DFT results

* hydroxylated (0001) surface of wurtzite ZnO with 5.6 bridging OH groups per nm², surface Zn atom (bonded to 4 O; 1.1 Å below the adsorbate-free surface's top heavy atom; one of 3 alike) beside reacted AlCl3 (split into AlCl2 (on O and Zn) and Cl (on Zn)), adsorption density 0.92 nm⁻²: HSE06 ΔSCF on r²SCAN+rVV10 geometries (remark: its lab check passed, but had no case like this; the slab has an unscreened polarization field; the slab's own field lowers the top's lines by roughly 0.2 eV against the substrate's; its calibration, in a metal, may not carry over; other products may be lower) core-level Zn 2p3/2 binding energy (from the vacuum level of the adsorbate-free surface, calibrated to one measured line) 1024.56 eV